Simulation summary

| compound | symmetry | case | theory | result |
|---|---|---|---|---|
| K2SnSeTe | P21/m | - | HSE06 hybrid DFT | index of refraction at 589 nm 3.155; 589 nm extinction coefficient 1.480; index of refraction at 193 nm 1.519; 193 nm extinction coefficient 1.383 |
| monoclinic Cd2 Ge3 | #12 | - | TM | density of electronic states g(E) within roughly 0.2 eV on either side of the Fermi level 0.439 states/eV per atom |
| cubic Be2 Si1 | #225 | - | AM05 | density of electronic states g(E) within roughly 0.2 eV on either side of the Fermi level 0.142 states/eV per atom |
| Ag6Si | R-3m | - | r2SCAN meta-GGA | calculated E$_{gap}$ 0.00 eV |
| tetragonal Ca5 Ga4 Sn1 | #123 | - | MACE-MPA-0 (machine-learned potential) | C$_{44}$ 34.82 GPa; polycrystalline Poisson's ratio ν (Hill average) 0.194; longitudinal sound speed in the polycrystalline material 4.288 km/s; v$_t$ (polycrystal) 2.643 km/s; elastic-constant Debye temperature T$_D$ 295.2 K |
| hexagonal Ag1 Al3 Ni2 Y3 | #189 | - | r2SCAN meta-GGA | formation energy from the elements -0.52 eV/atom |
| monoclinic S1 Se1 Te2 Zn4 | #8 | +1.6% uniaxial strain parallel to [001] | SG4 | atomic volume 24.3 Å^3/atom |
| trigonal As1 S1 | #164 | - | r²SCAN+D3(BJ) | calculated minimum direct energy gap 0.206 eV |